DFT results

low-density a-InGaZnO₄ (ρ = 4.75 g/cm³), Zn atom (bonded to 4 O at 1.90 to 2.07 Å), undefected host, quenched structure no. 8; LAK on r2SCAN geometries (remark: such values missed their lab check; a learned potential made the glass); ⁶⁷Zn quadrupole coupling C_Q (eQV_zz/h): 21.6 MHz
thermal ALD recipe for PtSi (pulse order: Pt(PF₃)₄, SiH₂I₂) on PtSi(011) with Si surface termination (b < a < c cell), doses: 10 Pa for 2 s then 100 Pa for 10 s, with 5 s purges; a mean-field microkinetic model on r2SCAN+rVV10//rev-vdW-DF2 (worse than guessing on published processes) (remark: this model missed its lab check; growth from the precursor alone may be false; saturation is unsure, as dense layers rebuild the surface; unlimited, CVD-like growth from an endless supply of gas, off the film's composition, with solid Pt5P2 favoured; not yet steady); net number of Pt atoms deposited per unit area per cycle at 300 °C: 0.23 atoms/nm²; net number of Si atoms deposited per unit area per cycle at 300 °C: 0.00 atoms/nm²
tungsten disilicide (WSi₂) (I4/mmm), (101) surface, outermost Si atom of a relaxed 17.8 Å thick C11b slab, (1×1) surface unit cell, cleaved between layers 0.98 Å apart, silicon-terminated top and bottom; r²SCAN; outward relaxation relative to the bulk-terminated position: -0.12 Å; in-plane shift Δr∥ from the bulk lattice site: 0.10 Å; Bader charge: -0.13 e; d_min(Si-Si): 2.523 Å
formation of TiH* and an adsorbed nitrogen atom from TiHN* on nitrogen/titanium-terminated TiN(100); optB88-vdW//rev-vdW-DF2 (remark: the same calculation in rev-vdW-DF2 missed its lab check; the saddle has no imaginary mode on a rigid slab); activation energy from the adsorbed reactant: 3.27 eV
Au (single atom) / free-standing pristine 1L 1H-MoSe₂, adsorbed state, relaxed; r2SCAN+rVV10; Bader effective charge of Au, positive for electron loss: -0.07 e; Hirshfeld magnetic moment of Au: 0.51 μ_B; total spin moment of the cell: 1 μ_B; shortest Au–Se interatomic distance: 2.79 Å
single Mo adatom on Co(0001) with Bi in a quarter of its top layer; transition-state theory on RPBE (remark: not checked against measurements; the adatom is metastable, as it's lower once it enters or rearranges the surface; the added element's arrangement is assumed; the prefactor is assumed, and may be tenfold off); Γex per path for adatom exchange with a surface atom at 25 °C: 2.4e+07 s⁻¹; Γex per path for adatom exchange with a surface atom at 100 °C: 2.4e+08 s⁻¹; Γex per path for adatom exchange with a surface atom at 250 °C: 3.3e+09 s⁻¹; Γex per path for adatom exchange with a surface atom at 400 °C: 1.4e+10 s⁻¹
In3AlAs4 (P-43m), interstitial B, an ordered alloy, with the pure elements as reservoirs; rev-vdW-DF2 with HSE06 band edges (remark: a lower state may be missing; not checked against measurements); defect formation energy with EF halfway between the VBM and CBM: 3.22 eV; most stable charge state with the Fermi level at midgap: 1 e
gaseous bis(1-dimethylamino-2-methyl-2-propoxo)nickel (Ni(dmamp)2), Ni atom (bonded to 2 O and 2 N), isolated molecule; HSE06 ΔSCF on r2SCAN+rVV10 geometries (remark: its lab check passed, but lacked some of these elements; its calibration, in a metal, may not carry over; functionals disagree widely; less sure for a transition metal in a compound); Ni 2p3/2 photoelectron peak position on a vacuum-referenced binding-energy scale calibrated with one experimental line: 860.15 eV
zinc telluride (ZnTe) (F4̄3m), coherent twin interface on the (111) plane, rotation twin, repeat distance 36 Å along the normal; HSE06 on r2SCAN geometries (remark: not checked against measurements); theoretical bandgap of the fault-free crystal: 2.238 eV
the gas-phase dissociation RuF(CO)3 → Ru(CO)3 + F; r2SCAN-D4//ωB97X-D3(BJ) (remark: not checked against measurements); dissociation energy at 0 K: 4.26 eV
the gas-phase reaction Sn(GeH3)Cl3 → SnCl3 + GeH3; a collision-limit estimate on CCSD(T)//PBE0-D3(BJ) (remark: not checked against measurements); upper bound on log10(k∞/s⁻¹) at 200 °C: -10.6; upper bound on log10(k∞/s⁻¹) at 300 °C: -5.5; upper bound on log10(k∞/s⁻¹) at 400 °C: -2.0
reaction of PO(OH)₂-OPO(OH)₂ (phosphosilicate glass model cluster) with OH⁻ in water to break the P–O bond, 3 extra explicit H2O, [etchant] = 1 M, dissociative mechanism; B3LYP-D4/C-PCM (remark: this method missed its lab check); ΔG at 25 °C from the lower to the upper of the two points defining the ωB97M-V barrier: 102.1 kJ/mol